Simulation summary

crystal & theory & remark & energy change on replacing one niobium atom with antimony drawn from gaseous SbH$_3$ less 3/2 H$_2$, the removed atom going to solid niobium [eV] & ΔE$_{seg}$ (this site minus the equivalent site at 4.6 Å depth) [eV] \\
\hline
single substitutional Sb impurity in the surface plane of Nb(110) & r2SCAN+rVV10 on rescaled rev-vdW-DF2 geometries & the same calculation in rev-vdW-DF2 missed its lab check on pure metals & -3.73 & -1.20 \\